Computed values

We ran r²SCAN on a (0001)-oriented surface of Sr2Mg17 (space group P6_3/mmc, no. 194) (top layer Mg, then Sr2Mg6) and found that its work function φ is 3.45 eV.
When a (2 1 0)-oriented surface of Sr6HfO8 (space group Fm-3m, no. 225) (top layer O, then Sr4O2, from the bulk band edges) is calculated with HSE06, the E_vac − E_CBM is -0.33 eV.